[r²SCAN+rVV10] a free-standing (010) film of 6 cation layers cut from polar orthorhombic (Pca21) HfO2, polar axis c, with 1 × (O added as a peroxide) on each face per 26 Å² cell (remark: not checked against measurements; rough): energy of a triplet state above the singlet = 3.9 eV
[r²SCAN+rVV10] a free-standing (011) film of 8 cation layers cut from monoclinic (P21/c) ZrO2, with 1 × (O added as a peroxide) on each face per 38 Å² cell (remark: not checked against measurements; rough): energy of a triplet state above the singlet = 3.4 eV